PBEsol at r2SCAN's lattice run on alpha-SnO [P4/nmm], vacancy of Sn next to interstitial H, charge -1, C1 but nearly Cs symmetry finished: bond length H-O (at the defect) = 0.986 Å, distance H···O (to the nearest acceptor that the defect's H faces) = 2.311 Å
DFT (r2SCAN) run on GaN, Be-P pair (Be_Ga–P_N), charge 0, Cs symmetry, local vibrational mode: the highest of 6, mainly a stretch of P-Be, in a phonon gap finished: share of the mode's kinetic energy (on the defect's Be) = 0.47, share of the mode's kinetic energy (on an N 1.74 Å from the defect's Be, the higher in share of 2 such) = 0.11, share of the mode's kinetic energy (on an N 1.74 Å from the defect's Be, the lower in share of 2 such) = 0.08, share of the mode's kinetic energy (on an N 1.73 Å from the defect's Be) = 0.07, share of the mode's kinetic energy (on a P 2.22 Å from the defect's Be) = 0.07, angle of the motion from the c axis (for the defect's Be) = 69 degrees
r2SCAN+rVV10 run on clean Mo(110), N atom (bonded to C and Ta, and to Mo of the surface) of intact adsorbed Ta(NtBu)(NEt2)3, adsorption density 0.65 nm⁻² finished: bond length N-C = 1.49 Å, bond length N-Ta = 2.02 Å, bond length N-Mo (to the surface) = 2.06 Å, height above the adsorbate-free surface's top heavy atom = 2.3 Å
PBEsol on r2SCAN geometries run on NiSi [Pnma, no. 62], additional atom of iron, on a Ni site, having kicked out the Ni atom finished: magnetic moment of Fe = 0 μB
r2SCAN+rVV10 with PBEsol's Born charges and ε∞ run on RP-phase Ba4Zr3O10, (001) layer, 0% equibiaxial strain, I4/mmm monodomain, Ruddlesden-Popper aristotype axes a ≤ b, constant-strain conditions at 0 K (remark: not checked against measurements) finished: permittivity between fields of ±1 MV/cm (normal to the film) = 27.5, polarization induced by 1 MV/cm (normal to the film) = 2.34 μC/cm², energy density stored at 1 MV/cm (normal to the film) = 1.17 J/cm³
DD-PBE0 on HSE06 geometries run on bixbyite In2O3, O-site Br (Br_O), charge +2, spin 1/2, about C1 symmetry, nucleus: O with 4 In at 2.12 to 2.25 Å, 2.69 Å from the atom with the most spin finished: isotropic ¹⁷O hyperfine coupling a = -7.04 MHz, axial ¹⁷O hyperfine coupling b (A∥ = a + 2b) = -10.5 MHz, quadrupole coupling eQVzz/h of ¹⁷O = -2.15 MHz, net spin on the atom (in its Voronoi cell) = 0.058 electrons
LC-ωPBE-D3(BJ)/SMD//B3LYP-D4 run on aqueous cleavage of the Ge-Si bond of Ge(OH)2-Si on an edge of a ten-atom cage cut from silicon and capped with H, as on a (100) face, with Si elsewhere (a cluster model of SiGe) by OH⁻, 3 additional explicit H₂O, etchant at 1 mol L⁻¹, associative reaction path (remark: this method missed its lab check; ωB97M-V's barriers for Ge and SiGe are far above those from measured etch rates) finished: Gibbs energy barrier at 25 °C (largest rise from the reactants or any minimum reached first) = 83.1 kJ/mol, log10 of the Eyring rate per bond in s⁻¹ (25 °C, 1 mol/L of etchant) = -1.8
hybrid DFT (HSE06) run on alpha-Al2O3, Al-site Pb (Pb_Al), most stable geometry for each charge state (remark: not checked against measurements) finished: transition level above valence band (0/-1) = 4.32 eV, pressure coefficient of the transition level's height above the valence band (0/-1) = 24 meV/GPa, pressure coefficient of the transition level's depth below the conduction band (0/-1) = 27 meV/GPa
PBEsol on HSE06 geometries run on monoclinic ZrO2 [P21/c], Ge on Zr's site next to Sr on Zr's site, charge -1, spin 1/2, about C1 symmetry, nucleus: Zr with 7 O at 2.00 to 2.36 Å, 2.15 Å from the atom with the most spin (remark: this charge is never the stable one; the isotropic part is numerically unsure by about 3 MHz; the isotropic part lacks core polarization) finished: isotropic ⁹¹Zr hyperfine coupling a = 9.00 MHz
LC-ωPBE-D3(BJ)/SMD//B3LYP-D4 run on reaction of Si(NHSiH3)2(NH2)-NH2 (Si3N4 cluster model) with two HF in water to break the Si–N bond, 1 M pre-complexed etchant, +3 explicit H2O, associative route (remark: this method missed its lab check; ωB97M-V's Si-N barriers are far below those from measured etch rates) finished: Gibbs energy barrier at 25 °C (largest rise from the reactants or any minimum reached first) = 39.6 kJ/mol, log10 of the Eyring rate per bond in s⁻¹ (25 °C, 1 mol/L of preassociated etchant) = 5.8
DFT-PBEsol run on SiO2 [P4_12_12, no. 92], α-cristobalite structure, tension along [100] under uniaxial stress (remark: the same calculation in r2SCAN missed its lab check; the structure may change to another form before the highest stress; the crystal gives way abruptly) finished: ideal tensile strength (first peak of the true stress) = 46.7 GPa
RPBE run on RuAl(110)/α-quartz SiO2(0001) CSL heterointerface (O-terminated SiO2) with interstitial N, one solute atom per 1.26 nm², with SiO2 strained 1.1% and -1% to fit a 10:6 surface-cell match at 0° rotation (remark: not checked against measurements; an idealized interface, with no sites tried inside the SiO2; the partner has distorted; the host has moments that may be an artifact; the interface was relaxed in a higher electronic state) finished: segregation energy from an interstitial site in bulk RuAl (negative if bound) (most stable site) = -1.48 eV
PBEsol on rescaled r2SCAN geometries (VASP) run on BAs [F-43m, no. 216], copper interstitial at a coherent twin boundary (CTB) lying on (111), rotation-type twin, total supercell charge +1 (remark: not checked against measurements; uncertain by about 0.005 eV from the potential step across the fault) finished: segregation energy (on the lowest site in the fault, negative if bound, from the side of the polar fault on which the guest's energy is lower) = 0.007 eV, segregation energy (on the lowest site near the fault, negative if bound, from the side of the polar fault on which the guest's energy is lower) = -0.008 eV
DD-r2SCAN run on CuAu-type In0.5Ga0.5As, Ga-site Ni (Ni_Ga), chemically ordered alloy, most stable configuration at every charge state (remark: not checked against measurements) finished: lowest principal value of the elastic dipole (positive if it expands the crystal) (charge -1, Fermi level at the valence band top) = -4.7 eV, middle principal value of the elastic dipole (positive if it expands the crystal) (charge -1, Fermi level at the valence band top) = -2.2 eV, highest principal value of the elastic dipole (positive if it expands the crystal) (charge -1, Fermi level at the valence band top) = -0.3 eV
DFT (r2SCAN) run on HfSiO4 [I41/amd], La on Hf's site next to a vacancy of O, in its lowest form at each charge (remark: the supercell may bias an open shell's anisotropy; not checked against measurements) finished: slope of the formation energy with tensile biaxial strain in the (001) plane (charge -2, Fermi level at the valence band top) = -205 meV/%, slope of the formation energy with tensile strain under uniaxial stress along [100] (charge -2, Fermi level at the valence band top, minimum over orientations) = -146 meV/%, slope of the formation energy with tensile strain under uniaxial stress along [100] (charge -2, Fermi level at the valence band top, maximum over orientations) = -49 meV/%
DD-PBE0 on HSE06 geometries run on AlN, Al-site Zn (Zn_Al), charge +1, spin 1, about Cs symmetry, nucleus: Al with 4 N at 1.87 to 1.93 Å, 1.93 Å from the atom with the most spin (remark: the isotropic part lacks core polarization) finished: isotropic ²⁷Al hyperfine coupling a = -9.95 MHz, axial ²⁷Al hyperfine coupling b (A∥ = a + 2b) = 0.73 MHz